Calculated properties

formula; symmetry; method; result
PdAgO2; P63/mmc, hexagonal; r²SCAN+rVV10; ΔHf -0.36 eV per atom
Zn3Cd3SeTe5; P3m1; HSE12; calculated band gap 1.44 eV
Cu3Se2; R32, rhombohedral; r²SCAN+SOC; density of states N(E) averaged over approximately EF ± 0.4 eV 0.665 states/eV per atom
V2Se5; P21/m, monoclinic; HSE06+D3(BJ); "density of states N(E) averaged over approximately EF ± 0.4 eV 0.216 states/eV per atom; spin polarization P close to the Fermi level 44.33 %; maximum atom-resolved spin moment 1.475 μB"